Within B3LYP-D4/C-PCM, the transition state in the aqueous cleavage of the Sn-O bond of Sn(OH)3-OSn(OH)2CH3 (a cluster model of a tin-oxo resist) by acid hydrolysis with H3O⁺ (3 further explicit waters, etchant at 1 mol/L, hydrolysis; at this point: Sn-O breaks) is found to have a magnitude of the imaginary frequency of 51 cm-1.
Within r²SCAN+rVV10 with PBEsol's Born charges and ε∞, perovskite BaTiO3 with 1 K for Ba and 1 Ta for Ti in 8 formula units (one quasi-random cell, stress-free, space group Cm, pseudocubic axes a ≤ b ≤ c, single domain at 0 K and fixed strain) (remark: this method missed its lab check; the cell is polar, so this may be a frozen ferroelectric's response) is found to have a mean static permittivity of 51.7, a static permittivity along a of 53.4, a static permittivity along b of 53.4 and a static permittivity along c of 48.3.
the homogeneous gas-phase protolytic reaction between SiHCl₂F and HF producing SiCl₂F₂ and H₂ was studied in ωB97X-D3(BJ), where its Si-H distance (reacting bond in the first reactant) equals 1.47 Å, its Si-H Mayer bond order (reacting bond in the first reactant) equals 0.95, its Hirshfeld charge on the Si in the first reactant equals 0.43 e, its H-F distance (reacting bond in the second reactant) equals 0.93 Å and its H-F Mayer bond order (reacting bond in the second reactant) equals 0.97.
The reaction C2H5* + H* → C2H6(g) (recombinative desorption) at two top atoms that face each other across a trough (Ga-C2H5 and Sb-H) on otherwise clean GaSb(110) (1.58 nm² cell) was studied in transition-state theory on r²SCAN+rVV10 (remark: this method missed its lab check on barriers), where its log10 of the rate constant of crossing the barrier in s⁻¹ (400 °C) equals 5.5, its log10 of the rate constant of crossing the barrier in s⁻¹ (550 °C) equals 6.8 and its log10 of the rate constant of crossing the barrier in s⁻¹ (700 °C) equals 7.7.
Within DD-r²SCAN, a Te self-interstitial in zincblende CdTe (net spin 1 μB at charge +1 and 0 μB at charge 0) (remark: such values missed their lab check) is found to have an emission width at 0 K (electron capture at charge +1) of 0.10 eV and an emission width at 0 K (hole capture at charge 0) of 0.10 eV.
An ordered monolayer of the sulfonic acid C18H38O3S (R-SO3H → RSO3* + H*, R = octadecyl, H* on a surface anion) on bare rutile SnO₂(110) (2.33 molecules per nm², 1 per cell) was studied in optB88-vdW on rev-vdW-DF2 geometries (remark: this kind of calculation missed its lab check; sensitive to the slab's thickness; such changes were mostly too negative), where its change in work function on coating (the step in the vacuum level, with no band bending) equals -1.19 eV.
N at an interstitial site in rhombohedral perovskite LaAlO₃ (in the growth that favours it most, with chemical potentials relative to the elements of -1.03 eV for N) was studied in r²SCAN with HSE06 band edges (remark: a lower state may be missing; not checked against measurements), where its formation energy with Fermi level in mid gap equals 6.87 eV.
The band of the antisymmetric C-H stretch of CH3 bonded to N (the lower in wavenumber of 2 such; 7 modes per cell) at the reacting site after the step Mg-O-H* + Hf(NMe2)4 → Mg-O-Hf(NMe2)3* + HNMe2 (earlier: MgCp2 binds at O-H and loses Cp as CpH, then H2O replaces the grafted group's Cp with OH, releasing CpH) on low-cristobalite SiO₂(101) (single-silanol coverage: 4.9 nm⁻²) (1.6 nm² cell) was studied in PBEsol (remark: such values missed their lab check in r2SCAN+rVV10; the product may have lower forms), where its harmonic wavenumber (intensity-weighted mean) equals 2915 cm-1.
crystalline BAs (F-43m) containing 3.12 Se_As impurities per hundred As sites (1.1×10²¹ cm⁻³) (periodic array of neutral dopants, at the undoped r2SCAN lattice, no spin-orbit coupling) was studied in TASK on r²SCAN geometries (remark: not checked against measurements), where its shift of the valence band edge on doping (aligned at the host's cores) equals -0.083 eV, its spectral weight kept by the valence band edge equals 99 %, its share of the valence band edge on Se equals 1.4 %, its shift of the conduction band edge on doping (aligned at the host's cores) equals -0.108 eV, its spectral weight kept by the conduction band edge equals 97 % and its share of the conduction band edge on Se equals 5.0 %.
gaseous MoO2H(iPr-amd) (name: (N,N'-diisopropylacetamidinato)hydridodioxomolybdenum) was studied in binary-encounter-Bethe (BEB) theory on Hartree-Fock orbitals with an ωB97M-V threshold (remark: not checked against measurements), where its electron-impact ionization rate coefficient (Maxwellian electrons, kT = 2 eV) equals 4.5e-16 m³/s, its electron-impact ionization rate coefficient (Maxwellian electrons, kT = 3 eV) equals 3.9e-15 m³/s, its electron-impact ionization rate coefficient (Maxwellian electrons, kT = 5 eV) equals 2.9e-14 m³/s and its electron-impact ionization rate coefficient (Maxwellian electrons, kT = 10 eV) equals 1.7e-13 m³/s.
Within rev-vdW-DF2, ZrCl4 adsorbed on bare ZrN(100) (coverage 0.73 per nm², intact) (remark: the same calculation in r2SCAN+rVV10 missed its lab check) is found to have an adsorption energy (negative if bound) of -4.72 eV.
Within r²SCAN, interstitial O in amorphous In-Ga-O with an In/Ga atomic ratio of 1/1 (at a site where it rests at charge 0 as a peroxide ion, with O bonded to In at 2.26 Å, In at 2.31 Å, In at 2.41 Å, and O bonded to In at 2.16 Å, In at 2.30 Å) (remark: a learned potential made the glass; not checked against measurements, and a related check on crystals missed; one site in one model) is found to have a transition level above valence band (0/-2) of 0.49 eV.
An O atom (bonded to 3 Ga; 3.41 Å from the defect) at an O vacancy holding one H (charge -1; as H on metal; the missing O was bonded to 3 Ga; nearest metals Ga at 1.4 Å, Ga at 1.5 Å, Ga at 2.6 Å, Ga at 2.8 Å and Ga at 3.4 Å) in glassy Ga₂O₃ was studied in r²SCAN (remark: not checked against measurements; a learned potential made the glass; the structure isn't a minimum in HSE06; metals trap two of the electrons; without the cell's charged background, about 0.2 eV higher per unit of positive charge; with the core hole its sign may differ), where its initial-state O 1s binding-energy shift (relative to its element's mean in the defect-free film) equals -0.12 eV and its initial-state O 1s binding-energy shift (relative to the same atom without the defect) equals -0.32 eV.
Within r²SCAN on r²SCAN+rVV10 geometries, the adsorbed product of the step O-H* + ZnEt2 → O-ZnEt* + C2H6 on hydroxylated wurtzite ZnO(101̄0) with 3.0 terminal OH, 3.0 bridging OH and 3.0 H₂O per nm² (coverage 0.75 per nm²) (remark: the product may have lower forms) is found to have a shift of the vacuum level by the adsorbate (relative to the adsorbate-free surface) of 0.00 eV.
the reaction Ru(tmm)(CO)3* → Ru(CO)3* + tmm* on Al/Ru-terminated RuAl(110) (tmm: trimethylenemethane) was studied in RPBE//rev-vdW-DF2 (remark: DFT didn't follow the whole path), where its energy of the transition state relative to the gas-phase reactant equals -0.58 eV.
an O vacancy near the interface of amorphous HfO₂ on one-layer WS₂ (4.3 Å into the amorphous HfO2 from interface 2, at a site bonded to 4 Hf) was studied in HSE06+D3(BJ) (remark: one site in one model; one charge is only metastable; includes a wider rearrangement of the stack; not converged with the cell's size; a lower structure may be missing; this method missed its lab check; includes rebonding), where its vertical level above valence band of monolayer WS2 (charge +1 to +2) equals 1.18 eV, its relaxation energy after the vertical transition (charge +1 to +2) equals 1.83 eV and its mass-weighted displacement ΔQ between the charge states (+2/+1) equals 25.8 amu^½ Å.